First-principles data

Compound	Symmetry	Functional	Enthalpy of formation [eV per atom]
TlCa2BiO6	R3	r2SCAN meta-GGA	-1.88